Relaxed structures from a DFT study of interstitial Ti at the perfect screw dislocation in Ge (Fd-3m)

They can include metastable forms and reference structures, such as a clean host or a free molecule. Learned potentials proposed many of the starting structures, and made any amorphous part.

The defect in the dipole's cell (Ge576Ti, charge +1), relaxed in r2SCAN:
577
Lattice="21.2816 -19.7002 2.0054 20.7081 19.7002 -2.014 0 0 16.0607" pbc="T T T"
Ge 30.168 10.257 -0.999
Ge 27.834 9.483 -0.766
Ge 13.862 6.901 -0.661
Ge 13.867 9.36 -0.731
Ge 25.517 6.2 -0.556
Ge 16.185 10.199 -0.59
Ge 23.172 10.285 -0.567
Ge 16.186 12.659 -0.565
Ge 25.485 13.594 -0.61
Ge 18.551 6.134 -0.49
Ge 20.864 6.98 -0.476
Ge 20.855 9.441 -0.527
Ge 23.166 12.748 -0.521
Ge 18.5 13.502 -0.484
Ge 18.477 15.961 -0.354
Ge 18.585 3.676 -0.337
Ge 20.781 16.82 -0.327
Ge 20.718 19.276 -0.07
Ge 16.451 0.376 -0.028
Ge 40.803 0.399 -0.008
Ge 14.192 -0.476 0.051
Ge 28.11 -0.288 0.093
Ge 5.839 0.474 0.081
Ge 30.403 0.692 0.23
Ge 36.058 3.565 0.341
Ge 25.804 -3.626 0.422
Ge 14.117 -2.939 0.377
Ge 5.713 2.923 0.37
Ge 33.816 2.54 0.451
Ge 28.133 -2.76 0.573
Ge 8.045 3.673 0.627
Ge 11.826 -6.295 0.749
Ge 11.836 -3.875 0.669
Ge 8.043 6.152 0.731
Ge 30.456 -6.964 0.869
Ge 31.327 6.974 0.872
Ge 10.356 9.421 1.007
Ge 31.349 9.437 0.959
Ge 9.471 -6.983 1.086
Ge 10.357 6.953 1.09
Ge 32.762 -6.141 1.214
Ge 28.982 6.254 1.227
Ge 12.691 10.198 1.226
Ge 32.743 -3.647 1.302
Ge 28.994 3.824 1.303
Ge 26.671 10.296 1.288
Ge 26.672 12.763 1.345
Ge 7.066 -2.772 1.435
Ge 12.751 2.796 1.404
Ge 15.049 6.101 1.393
Ge 17.361 9.396 1.433
Ge 24.347 9.473 1.424
Ge 15.008 13.481 1.425
Ge 35.09 -2.954 1.545
Ge 22.038 6.167 1.539
Ge 17.368 6.936 1.49
Ge 24.352 7.011 1.463
Ge 19.677 10.239 1.478
Ge 19.669 12.698 1.517
Ge 21.982 13.544 1.509
Ge 4.751 -3.637 1.556
Ge 26.704 2.931 1.611
Ge 15.069 3.639 1.551
Ge 21.953 16.003 1.649
Ge 10.757 -0.568 1.675
Ge 19.762 2.853 1.704
Ge 22.065 3.705 1.684
Ge 34.94 -0.5 1.751
Ge 26.697 0.467 1.928
Ge 17.547 -0.456 2.039
Ge 24.426 -0.393 2.002
Ge 2.29 0.44 1.977
Ge 12.973 0.369 1.966
Ge 19.85 0.398 1.988
Ge 37.266 0.376 1.958
Ge 6.977 -0.338 2.11
Ge 20.037 -16.844 2.261
Ge 22.342 -15.986 2.288
Ge 22.25 -3.697 2.309
Ge 17.599 -2.914 2.282
Ti 32.186 1.359 2.255
Ge 37.244 2.826 2.317
Ge 22.318 -13.526 2.431
Ge 19.957 -7.004 2.442
Ge 15.29 -3.756 2.386
Ge 24.56 -2.843 2.355
Ge 4.541 3.742 2.382
Ge 17.636 -12.788 2.474
Ge 24.633 -12.683 2.509
Ge 17.639 -10.319 2.529
Ge 24.635 -10.221 2.546
Ge 19.96 -9.469 2.486
Ge 15.301 -6.214 2.526
Ge 22.273 -6.157 2.454
Ge 15.312 -13.652 2.552
Ge 26.961 -6.914 2.625
Ge 10.626 -2.892 2.615
Ge 12.979 -9.498 2.735
Ge 26.952 -9.375 2.688
Ge 12.987 -7.047 2.744
Ge 29.313 -3.639 2.703
Ge 29.299 -6.117 2.822
Ge 9.2 3.008 2.76
Ge 32.309 3.798 2.803
Ge 32.491 6.225 2.861
Ge 9.106 0.598 3.045
Ge 30.166 10.272 3.026
Ge 33.973 -7.044 3.213
Ge 8.297 -6.127 3.164
Ge 29.978 0.578 3.236
Ge 11.547 6.112 3.167
Ge 8.315 -3.652 3.281
Ge 11.551 3.641 3.314
Ge 27.831 7.026 3.291
Ge 13.864 9.392 3.283
Ge 27.835 9.487 3.277
Ge 31.61 -2.853 3.374
Ge 30.031 3.074 3.396
Ge 13.871 6.927 3.356
Ge 16.188 10.209 3.421
Ge 23.168 10.277 3.444
Ge 16.181 12.67 3.444
Ge 25.482 13.581 3.391
Ge 18.545 6.123 3.52
Ge 25.512 6.205 3.474
Ge 20.859 6.971 3.534
Ge 20.852 9.432 3.484
Ge 23.165 12.738 3.489
Ge 18.496 13.511 3.529
Ge 36.28 -3.758 3.55
Ge 3.547 -2.836 3.621
Ge 16.263 2.813 3.618
Ge 25.529 3.745 3.613
Ge 38.587 -2.917 3.671
Ge 23.229 2.893 3.718
Ge 18.575 3.663 3.671
Ge 18.475 15.972 3.66
Ge 20.78 16.824 3.69
Ge 38.524 -0.458 3.899
Ge 3.383 -0.391 3.973
Ge 21.019 -0.423 4.024
Ge 27.865 -0.383 3.977
Ge 16.314 0.367 3.993
Ge 23.306 0.436 3.995
Ge 33.963 0.367 4.006
Ge 40.828 0.4 3.967
Ge 20.697 19.279 3.964
Ge 13.993 -0.491 4.101
Ge 5.64 0.461 4.058
Ge 23.519 -16.807 4.269
Ge 18.854 -16.035 4.303
Ge 18.768 -3.734 4.306
Ge 21.076 -2.881 4.285
Ge 21.142 -12.725 4.448
Ge 18.789 -6.195 4.443
Ge 25.735 -3.652 4.437
Ge 14.114 -2.94 4.39
Ge 5.711 2.923 4.385
Ge 36.032 3.645 4.379
Ge 18.826 -13.575 4.457
Ge 25.805 -13.501 4.519
Ge 21.137 -10.264 4.495
Ge 23.456 -9.422 4.539
Ge 16.473 -7.035 4.52
Ge 23.45 -6.959 4.489
Ge 31.719 -0.575 4.494
Ge 14.157 -12.803 4.62
Ge 16.471 -9.498 4.553
Ge 25.768 -6.118 4.588
Ge 11.78 -3.688 4.646
Ge 28.055 -2.816 4.574
Ge 33.69 2.826 4.599
Ge 28.126 -12.685 4.695
Ge 14.151 -10.339 4.692
Ge 28.128 -10.227 4.71
Ge 7.99 3.859 4.681
Ge 11.78 -6.167 4.751
Ge 7.999 6.279 4.761
Ge 30.468 -6.986 4.892
Ge 31.313 6.994 4.944
Ge 30.457 -9.448 4.965
Ge 10.364 9.425 5.024
Ge 31.336 9.452 4.989
Ge 9.463 -6.962 5.114
Ge 10.354 6.964 5.098
Ge 32.823 -6.299 5.216
Ge 32.832 -3.875 5.289
Ge 28.994 6.184 5.278
Ge 12.697 10.196 5.268
Ge 26.651 10.322 5.303
Ge 7.077 -2.814 5.415
Ge 15.047 6.085 5.405
Ge 17.364 9.386 5.44
Ge 24.337 9.476 5.442
Ge 26.654 12.778 5.366
Ge 15.018 13.479 5.447
Ge 12.763 2.757 5.451
Ge 28.917 3.714 5.48
Ge 17.368 6.925 5.503
Ge 24.338 7.016 5.484
Ge 19.679 10.236 5.49
Ge 19.675 12.699 5.525
Ge 21.99 13.548 5.519
Ge 4.758 -3.659 5.555
Ge 35.112 -2.952 5.565
Ge 15.079 3.618 5.57
Ge 22.027 6.17 5.555
Ge 9.075 0.551 5.686
Ge 19.749 2.854 5.718
Ge 26.626 2.916 5.668
Ge 22.052 3.709 5.702
Ge 21.967 16.009 5.657
Ge 35.203 -0.488 5.924
Ge 17.543 -0.459 6.005
Ge 6.859 -0.386 5.972
Ge 24.473 -0.396 6.041
Ge 2.288 0.437 6.039
Ge 19.828 0.398 5.977
Ge 37.456 0.387 5.973
Ge 26.771 0.469 5.985
Ge 12.858 0.324 6.131
Ge 20.04 -16.847 6.271
Ge 22.346 -15.996 6.298
Ge 22.242 -3.695 6.332
Ge 17.59 -2.915 6.289
Ge 37.25 2.828 6.325
Ge 22.322 -13.535 6.443
Ge 15.285 -3.762 6.404
Ge 24.551 -2.844 6.39
Ge 4.539 3.74 6.394
Ge 17.65 -12.762 6.49
Ge 24.637 -12.693 6.524
Ge 17.644 -10.3 6.546
Ge 19.963 -9.459 6.503
Ge 19.957 -6.999 6.463
Ge 15.3 -6.222 6.533
Ge 22.272 -6.155 6.473
Ge 15.327 -13.597 6.596
Ge 24.63 -10.234 6.56
Ge 26.949 -6.955 6.633
Ge 9.201 2.874 6.627
Ge 12.97 -9.498 6.725
Ge 26.956 -9.42 6.696
Ge 12.976 -7.036 6.708
Ge 29.273 -3.674 6.701
Ge 32.47 3.64 6.736
Ge 29.276 -6.145 6.829
Ge 10.629 -3.02 6.778
Ge 32.512 6.119 6.852
Ge 10.728 -0.611 7.062
Ge 31.785 -0.634 7.073
Ge 30.157 10.275 7.051
Ge 8.275 -6.12 7.191
Ge 31.634 -3.055 7.234
Ge 11.526 6.105 7.175
Ge 33.984 -7.051 7.279
Ge 8.276 -3.652 7.33
Ge 11.511 3.632 7.297
Ge 27.807 7.057 7.281
Ge 13.872 9.352 7.296
Ge 27.821 9.505 7.274
Ge 30.169 2.881 7.413
Ge 13.865 6.895 7.367
Ge 16.191 10.188 7.429
Ge 16.197 12.644 7.448
Ge 25.482 13.6 7.418
Ge 18.55 6.133 7.541
Ge 25.502 6.204 7.488
Ge 20.853 9.442 7.503
Ge 23.169 10.288 7.464
Ge 23.164 12.751 7.51
Ge 18.505 13.5 7.54
Ge 36.291 -3.759 7.572
Ge 3.569 -2.837 7.624
Ge 16.28 2.823 7.647
Ge 20.862 6.98 7.556
Ge 38.594 -2.914 7.695
Ge 23.196 2.891 7.743
Ge 18.585 3.675 7.695
Ge 25.488 3.746 7.663
Ge 18.49 15.96 7.67
Ge 20.792 16.82 7.698
Ge 33.904 0.337 7.897
Ge 20.733 19.276 7.95
Ge 38.548 -0.459 7.971
Ge 3.524 -0.389 7.991
Ge 20.97 -0.425 8.031
Ge 16.457 0.376 8.005
Ge 23.262 0.433 7.994
Ge 40.825 0.405 8.007
Ge 14.196 -0.475 8.083
Ge 27.85 -0.395 8.074
Ge 5.841 0.473 8.106
Ge 23.513 -16.805 8.292
Ge 18.856 -16.022 8.307
Ge 18.756 -3.729 8.322
Ge 21.061 -2.88 8.302
Ge 30.063 0.556 8.338
Ge 14.119 -2.939 8.408
Ge 5.715 2.921 8.398
Ge 36.07 3.626 8.412
Ge 18.834 -13.564 8.469
Ge 25.807 -13.502 8.543
Ge 21.149 -12.723 8.459
Ge 21.14 -10.263 8.508
Ge 16.464 -7.032 8.538
Ge 23.451 -6.963 8.504
Ge 18.78 -6.19 8.46
Ge 25.747 -3.668 8.452
Ge 14.139 -12.777 8.648
Ge 16.469 -9.493 8.571
Ge 23.457 -9.423 8.552
Ge 25.77 -6.13 8.599
Ge 28.065 -2.827 8.605
Ge 33.755 2.768 8.56
Ge 14.14 -10.307 8.71
Ge 11.838 -3.873 8.7
Ge 8.046 3.67 8.656
Ge 28.12 -12.668 8.761
Ge 28.124 -10.215 8.756
Ge 11.825 -6.293 8.782
Ge 8.042 6.149 8.762
Ge 30.465 -6.982 8.904
Ge 31.342 6.976 8.932
Ge 30.462 -9.447 8.982
Ge 10.357 9.412 9.04
Ge 31.353 9.439 8.993
Ge 9.467 -6.969 9.126
Ge 10.357 6.946 9.121
Ge 32.792 -6.211 9.241
Ge 32.803 -3.748 9.332
Ge 28.987 6.288 9.258
Ge 12.697 10.175 9.261
Ge 26.661 10.316 9.323
Ge 12.751 2.797 9.436
Ge 28.977 3.866 9.357
Ge 15.047 6.104 9.427
Ge 26.666 12.779 9.378
Ge 15.028 13.438 9.442
Ge 7.065 -2.771 9.466
Ge 17.367 6.936 9.52
Ge 24.344 7.019 9.505
Ge 17.36 9.396 9.462
Ge 24.341 9.48 9.459
Ge 19.675 10.24 9.509
Ge 19.668 12.699 9.548
Ge 21.979 13.547 9.541
Ge 4.749 -3.633 9.585
Ge 35.124 -2.954 9.587
Ge 26.7 2.924 9.647
Ge 15.069 3.641 9.583
Ge 22.032 6.17 9.576
Ge 10.757 -0.566 9.705
Ge 19.751 2.855 9.746
Ge 22.05 3.708 9.735
Ge 21.951 16.005 9.683
Ge 35.06 -0.501 9.885
Ge 24.387 -0.396 10.05
Ge 2.301 0.441 10.001
Ge 12.974 0.37 9.997
Ge 19.848 0.401 10.039
Ge 37.356 0.371 9.993
Ge 26.645 0.46 9.992
Ge 17.546 -0.454 10.08
Ge 6.974 -0.337 10.14
Ge 20.033 -16.84 10.284
Ge 22.34 -15.984 10.313
Ge 22.241 -3.698 10.343
Ge 17.599 -2.913 10.318
Ge 15.29 -3.755 10.419
Ge 24.547 -2.844 10.394
Ge 37.266 2.82 10.362
Ge 4.543 3.742 10.409
Ge 22.318 -13.525 10.46
Ge 17.654 -12.766 10.505
Ge 24.632 -12.686 10.539
Ge 19.965 -9.462 10.517
Ge 19.957 -7 10.474
Ge 22.271 -6.157 10.486
Ge 15.334 -13.606 10.599
Ge 17.647 -10.303 10.56
Ge 24.632 -10.225 10.576
Ge 15.302 -6.213 10.558
Ge 10.626 -2.89 10.646
Ge 26.948 -9.384 10.717
Ge 26.956 -6.926 10.653
Ge 29.311 -3.662 10.725
Ge 32.555 3.642 10.701
Ge 12.982 -9.496 10.771
Ge 12.988 -7.045 10.775
Ge 29.292 -6.133 10.845
Ge 9.198 3.008 10.791
Ge 30.109 0.603 10.946
Ge 32.545 6.112 10.853
Ge 9.103 0.599 11.076
Ge 30.174 10.269 11.061
Ge 8.294 -6.118 11.202
Ge 11.545 6.111 11.201
Ge 33.988 -7.078 11.253
Ge 8.314 -3.646 11.316
Ge 31.642 -2.939 11.322
Ge 30.205 3.013 11.26
Ge 11.55 3.641 11.347
Ge 27.832 7.052 11.317
Ge 13.861 9.393 11.326
Ge 27.835 9.504 11.301
Ge 13.868 6.927 11.394
Ge 25.478 13.586 11.427
Ge 25.521 6.205 11.503
Ge 20.848 9.436 11.518
Ge 16.188 10.202 11.456
Ge 23.164 10.282 11.479
Ge 16.183 12.659 11.481
Ge 23.161 12.743 11.523
Ge 36.316 -3.817 11.56
Ge 18.54 6.128 11.555
Ge 20.854 6.976 11.569
Ge 18.495 13.508 11.564
Ge 38.605 -2.927 11.698
Ge 3.545 -2.834 11.653
Ge 16.258 2.815 11.653
Ge 18.566 3.667 11.71
Ge 25.545 3.744 11.653
Ge 18.473 15.968 11.698
Ge 20.777 16.823 11.725
Ge 23.242 2.894 11.755
Ge 38.583 -0.468 11.936
Ge 27.999 -0.326 11.937
Ge 3.379 -0.39 12.007
Ge 16.31 0.369 12.029
Ge 34.006 0.362 11.981
Ge 40.869 0.398 11.999
Ge 20.699 19.277 12.011
Ge 13.991 -0.49 12.134
Ge 21.035 -0.417 12.074
Ge 23.328 0.441 12.061
Ge 5.637 0.461 12.091
Ge 31.802 -0.62 12.18
Ge 23.522 -16.806 12.293
Ge 18.867 -16.028 12.333
Ge 18.775 -3.729 12.341
Ge 21.083 -2.875 12.324
Ge 14.114 -2.939 12.423
Ge 5.709 2.924 12.415
Ge 36.074 3.637 12.435
Ge 18.835 -13.567 12.489
Ge 25.805 -13.501 12.55
Ge 21.15 -12.719 12.48
Ge 21.143 -10.257 12.526
Ge 23.459 -6.951 12.518
Ge 18.795 -6.188 12.477
Ge 25.76 -3.636 12.461
Ge 16.481 -9.488 12.585
Ge 23.462 -9.415 12.569
Ge 16.48 -7.027 12.553
Ge 25.779 -6.106 12.616
Ge 28.077 -2.771 12.58
Ge 33.761 2.791 12.604
Ge 14.165 -12.787 12.658
Ge 28.125 -12.687 12.725
Ge 14.165 -10.33 12.726
Ge 28.126 -10.23 12.741
Ge 11.78 -3.686 12.677
Ge 7.988 3.86 12.712
Ge 11.781 -6.164 12.782
Ge 7.997 6.28 12.793
Ge 30.464 -6.99 12.921
Ge 31.366 6.95 12.939
Ge 30.454 -9.451 12.994
Ge 31.361 9.418 13.003
Ge 9.466 -6.964 13.146
Ge 10.352 6.967 13.13
Ge 10.359 9.429 13.056
Ge 32.82 -6.311 13.239
Ge 32.831 -3.896 13.299
Ge 29.032 6.198 13.263
Ge 12.687 10.213 13.308
Ge 26.654 10.319 13.336
Ge 7.073 -2.811 13.449
Ge 29.048 3.742 13.36
Ge 15.045 6.087 13.441
Ge 26.654 12.775 13.397
Ge 12.76 2.757 13.484
Ge 17.364 6.931 13.539
Ge 24.342 7.016 13.51
Ge 17.36 9.393 13.48
Ge 24.339 9.476 13.47
Ge 19.677 10.238 13.525
Ge 15.013 13.467 13.484
Ge 4.754 -3.655 13.59
Ge 35.14 -3.033 13.55
Ge 15.074 3.619 13.604
Ge 22.03 6.171 13.585
Ge 19.672 12.7 13.561
Ge 21.987 13.549 13.555
Ge 9.071 0.552 13.718
Ge 19.754 2.857 13.749
Ge 26.739 2.93 13.657
Ge 22.058 3.711 13.731
Ge 21.962 16.01 13.694
Ge 35.276 -0.606 13.807
Ge 17.545 -0.458 14.038
Ge 6.855 -0.384 14.006
Ge 19.831 0.401 14.014
Ge 37.476 0.358 13.99
Ge 26.943 0.489 14.018
Ge 24.595 -0.37 14.074
Ge 2.289 0.437 14.08
Ge 12.853 0.324 14.162
Ge 20.059 -16.848 14.295
Ge 22.358 -15.993 14.325
Ge 17.593 -2.912 14.321
Ge 15.287 -3.759 14.435
Ge 22.274 -3.678 14.363
Ge 24.591 -2.822 14.421
Ge 37.296 2.805 14.354
Ge 4.539 3.742 14.426
Ge 22.326 -13.532 14.475
Ge 17.659 -12.756 14.523
Ge 19.973 -9.45 14.535
Ge 19.97 -6.988 14.494
Ge 22.289 -6.141 14.504
Ge 15.343 -13.599 14.624
Ge 24.64 -12.689 14.555
Ge 17.655 -10.294 14.578
Ge 24.633 -10.229 14.591
Ge 15.303 -6.218 14.564
Ge 26.957 -9.414 14.726
Ge 12.98 -7.033 14.737
Ge 26.955 -6.947 14.661
Ge 29.282 -3.654 14.708
Ge 31.735 -0.601 14.734
Ge 9.198 2.876 14.659
Ge 12.98 -9.492 14.752
Ge 10.627 -3.02 14.809
Ge 32.563 3.627 14.758
Ge 29.274 -6.126 14.851
Ge 32.551 6.098 14.88
Ge 10.724 -0.611 15.094
Ge 8.275 -6.122 15.22
Ge 31.627 -2.984 15.198
Ge 11.524 6.107 15.206
Ge 33.966 -7.027 15.322
Ge 30.223 2.946 15.343
Ge 11.508 3.634 15.329
Ge 27.831 7.031 15.292
Ge 8.275 -3.653 15.361
Ge 36.277 -3.779 15.6
Ge 33.908 0.245 15.645
Ge 38.578 -2.922 15.731
Ge 3.565 -2.837 15.66
Ge 16.28 2.821 15.675
Ge 25.541 3.743 15.653
Ge 23.235 2.894 15.754
Ge 38.519 -0.469 16.015
Ge 3.522 -0.389 16.031
Ge 23.31 0.436 16.003
Ge 21.004 -0.42 16.05
Ge 23.514 -16.805 16.325
Ge 18.883 -16.03 16.335
Ge 18.767 -3.723 16.349
Ge 21.075 -2.875 16.328
Ge 18.838 -13.57 16.501
Ge 21.151 -12.719 16.491
Ge 21.147 -10.257 16.54
Ge 23.47 -6.944 16.535
Ge 18.787 -6.184 16.489
Ge 25.807 -13.499 16.575
Ge 16.478 -9.485 16.601
Ge 23.466 -9.41 16.583
Ge 16.472 -7.026 16.568
Ge 25.794 -6.099 16.629
Ge 14.154 -12.762 16.669
Ge 14.153 -10.298 16.738
Ge 28.12 -12.663 16.792
Ge 28.124 -10.209 16.786
Ge 30.46 -9.433 17.012
